Simulation summary

According to PBEsol (partly with r2SCAN force constants) + T-matrix and Boltzmann transport, N incorporated on the O sublattice (N_O) in alpha-Ga2O3 in R-3c (defect charge +5, off-center N resembling an interstitial next to a vacancy, scattering by free carriers excluded, 1e20 defects per cm³, mean over crystal directions) (remark: the same calculation in r2SCAN missed its lab check on dopants that give free carriers; the defect's scattering is probably a little low) has a lattice thermal conductivity at 300 K (free paths limited by boundaries to 20 nm) of 4.18 W/(m K), a lattice thermal conductivity at 300 K (free paths limited by boundaries to 100 nm) of 5.64 W/(m K) and a lattice thermal conductivity at 300 K (free paths limited by boundaries to 1000 nm) of 7.88 W/(m K). According to r2SCAN + T-matrix and Boltzmann transport, Rh incorporated on the Si sublattice (Rh_Si) in beta-Si3N4 in P63/m (q = +1, without phonon-carrier scattering, orientational average) (remark: this method missed its lab check on dopants that give free carriers; the defect's scattering is probably a little low; may not be converged in the phonon mesh; rough, as it's largely extrapolated to long waves; this method makes the pure crystal's conductivity far too high) has a lattice thermal conductivity at 300 K (1e21 defects/cm³) of 21.3 W/(m K).